Calculated properties

Calculations on the Ga_Al defect in alpha-Al2O3 (R-3c, #167) (charge -1, spin 1/2, about C3 symmetry, nucleus: O with 3 Al at 1.81 to 1.92 Å, 2.26 Å from the atom with the most spin, mean of 3 alike) with r²SCAN on HSE06 geometries (remark: this charge is never the stable one) yield a C_Q(¹⁷O) of 2.24 MHz and a spin-up minus spin-down electron count in the atom's Voronoi cell of 0.038 electrons. Calculations on SnF(g) + e⁻ → Sn⁻(g) + F(g) with ωB97M-V//ωB97X-D3(BJ) (remark: not checked against measurements) yield a reaction threshold energy from thermochemistry at 0 K of 3.81 eV. Calculations on the Sn_Si defect in c-Si (neutral point defects, number density 1·10²⁰ cm⁻³) with r²SCAN + T-matrix and Boltzmann transport (remark: this method missed its lab check) yield a decrease in the lattice contribution to the thermal conductivity at 300 K of 54 % and a defect contribution to the thermal resistivity at 300 K of 7.2 m K/kW. With r²SCAN+rVV10, we obtain for halite-structured Al0.75Sc0.25N with a cation-site Mg occupancy of 4.17% and an anion-site O occupancy of 4.17% (σ = 0, single SQS configuration, Al34Sc12Mg2N46O2) (remark: this method missed its lab check) a ΔE vs. wurtzite (B4) of 144.7 meV per formula unit. Calculations on AuAl (P21/m, #11) with r²SCAN + SOC + Boltzmann transport (remark: the same calculation in r2SCAN missed its lab check) yield an electron–phonon-limited resistivity ρ_xx(673 K) along a of 50.1 uOhm cm, a yy component of the phonon-limited resistivity tensor at T = 673 K, b direction of 39.1 uOhm cm, a phonon-limited ρ_zz at T = 673 K of 21.5 uOhm cm, a phonon-limited ρ_xz at T = 673 K of 1.77 uOhm cm and a phonon-limited electrical resistivity at 673 K, averaged over directions of 32.5 uOhm cm. Calculations on the reaction Al(N(CH3)2)(Me-amd)* → Al(Me-amd)* + N(CH3)2* on Al-terminated RuAl(100) (Me-amd: N,N'-dimethylacetamidinate) with harmonic transition-state theory on optB88-vdW//rev-vdW-DF2 (remark: the same calculation in rev-vdW-DF2 missed its lab check on barriers) yield a log10 of the forward rate constant in s⁻¹ at 200 °C of 3.9, a log10 of the forward rate constant in s⁻¹ at 300 °C of 5.7, a log10 of the forward rate constant in s⁻¹ at 400 °C of 6.9 and a log10 of the reverse rate constant in s⁻¹ at 300 °C, per site at unit coverages of 8.1. Calculations on Sb on S's site in wurtzite CdS (P63mc) with r²SCAN+rVV10 (remark: this charge state isn't settled) yield a net atomic charge of Sb from Bader analysis, defect charge state +1 of -0.18 e. Calculations on a Zn atom (bonded to 5 O; to 4 O without the defect; 2.99 Å from the defect) at an O vacancy (charge +2; the missing O was bonded to 2 In and 1 Ga; nearest metals In at 2.2 Å, Ga at 2.7 Å, Zn at 2.7 Å, In at 2.7 Å and Zn at 3.0 Å) in amorphous In-Ga-Zn oxide (In:Ga:Zn = 2:1:1) with HSE06 on r²SCAN geometries (remark: such values missed their lab check; a learned potential made the glass) yield a ⁶⁷Zn NQCC (C_Q) of 22.9 MHz. With rev-vdW-DF2, we obtain for the Al(CH3)2ClF* → Al(CH3)ClF* + CH3* step on the Al-terminated (110) facet of γ-TiAl (remark: this method missed its lab check) an activation energy (E_a) relative to the adsorbed reactant state of 0.81 eV. Calculations on CH2F2 on unpassivated, bare W(110) (coverage 0.88 × 10¹⁴ cm⁻², molecular state) with r²SCAN+rVV10 yield an adsorbate charge state from Bader charge analysis (net charge, electron gain negative) of -0.06 e and a Φ(with adsorbate) − Φ(without adsorbate) of -0.74 eV. Calculations on NH3 adsorbed on Ru(0001) precovered with 2.9 tmm per nm² (1.02 nm² cell, tmm: trimethylenemethane) with optB88-vdW//rev-vdW-DF2 (remark: the same calculation in rev-vdW-DF2 missed its lab check on clean surfaces) yield an adsorption energy E_ads (negative = bound) of -0.24 eV and a change in E_ads with respect to the pristine surface (positive = less strongly bound) of 0.92 eV. Calculations on the gas-phase reaction W(NEt2)6 → W(NHEt)(NEt2)5 + C2H4 with transition-state theory on ωB97M(2)//PBE0-D3(BJ) (remark: not checked against measurements) yield a log10 k∞ (s⁻¹) at 200 °C of -17.6, a log10 k∞ (s⁻¹) at 300 °C of -12.1 and a log10 k∞ (s⁻¹) at 400 °C of -8.2. Calculations on the reaction Al(EtCp)Cl2* → AlCl2* + (EtCp)* on Al/Ni-terminated NiAl(110) with harmonic transition-state theory on rev-vdW-DF2 (remark: this method missed its lab check on barriers; the saddle has no imaginary mode on a rigid slab) yield a log10 of the forward rate constant in s⁻¹ at 200 °C of 9.0, a log10 of the forward rate constant in s⁻¹ at 300 °C of 9.6, a log10 of the forward rate constant in s⁻¹ at 400 °C of 10.0, a log10 of the reverse rate constant in s⁻¹ at 300 °C, per site at unit coverages of 9.7 and a log10 of the reactive sticking coefficient at 300 °C of 0.0. Calculations on the gas-phase reaction Hf(CH3O)(MeCp)2(CH3) + B(OH)(OSiH3)2 → Hf(OB(OSiH3)2)(MeCp)2(CH3) + CH3OH (second reactant: a molecular model of boron's hydroxyl; surface modeled: silica) with transition-state theory with Eckart tunneling on PBE0-D3(BJ)//ωB97X-D3(BJ) (remark: not checked against measurements; overstated, as the saddle lies below the reactants) yield a log10 of the high-pressure-limit rate constant (cm³ molecule⁻¹ s⁻¹) at 100 °C of -17.0, a log10 of the high-pressure-limit rate constant (cm³ molecule⁻¹ s⁻¹) at 200 °C of -17.1, a log10 of the high-pressure-limit rate constant (cm³ molecule⁻¹ s⁻¹) at 300 °C of -17.2 and a log10 of the high-pressure-limit rate constant (cm³ molecule⁻¹ s⁻¹) at 400 °C of -17.2. Calculations on an isolated 0.45 nm thick (100) slab of RhAl (Pm-3m, #221) (3 atomic layers thick, Al-terminated top and bottom, current in the [011] direction at 300 K) with r²SCAN (remark: not checked against measurements; the relaxation wasn't fully converged; magnetic here, unlike the bulk, perhaps spuriously; functionals differ widely on its moments) yield a G_ball/W (ΔE_F = -0.2 eV) of 4.93 G₀/nm, a G_ball/W (ΔE_F = -0.1 eV) of 5.10 G₀/nm, a G_ball/W (ΔE_F = +0.1 eV) of 5.39 G₀/nm and a G_ball/W (ΔE_F = +0.2 eV) of 5.46 G₀/nm. With RPBE, we obtain for Cl substituting for Co at the Σ3 (112)[1-10] symmetric tilt grain boundary in fluorite CoSi2 (solute coverage 0.96 atoms/nm²) (remark: not checked against measurements) a segregation energy from the same sort of site in bulk CoSi2 (negative if bound) at the most stable site of -0.56 eV.